Computed values

With rev-vdW-DF2, we obtain for N2O adsorbed on Mo(110) precovered with 10.7 O per nm² (1.12 nm² cell) (remark: the layer rearranges into a higher form than its reference, and a lower one may exist; an adsorbed state may be short-lived; it may split as it lands; the layer has a lower arrangement that the search missed) a shortest adsorbate-to-substrate N–Mo bond distance of 2.02 Å, a shortest adsorbate-to-substrate O–Mo bond distance of 2.02 Å, a r(N–N) within the adsorbate of 1.33 Å and a N–O bond length in the adsorbate of 1.41 Å.